First-principles data

4H-SiC (P63mc), C on Si's site next to F on C's site, 4H polytype, charge +2, spin 1/2, on the hexagonal site of Si and the quasi-cubic site of C, about Cs symmetry, nucleus: F with 2 Si at 1.89 Å, part of the defect, 2.7 Å from the atom with the most spin by r²SCAN on HSE06 geometries (remark: in a test radical the isotropic part was over 25% off the all-electron value) -> isotropic ¹⁹F hyperfine coupling a 498 MHz, axial ¹⁹F hyperfine coupling b (A∥ = a + 2b) 8.61 MHz
α-Al2O3, F-Y pair (F_O–Y_Al), charge 0, spin 1/2, about C1 symmetry, nucleus: F with 2 Al at 1.72 to 1.86 Å and 1 Y at 2.12 Å, part of the defect, 2.12 Å from the atom with the most spin by DD-PBE0 on HSE06 geometries (remark: this charge is never the stable one) -> isotropic ¹⁹F hyperfine coupling a 562 MHz, axial ¹⁹F hyperfine coupling b (A∥ = a + 2b) 82.6 MHz, net spin on the atom (in its Voronoi cell) 0.115 electrons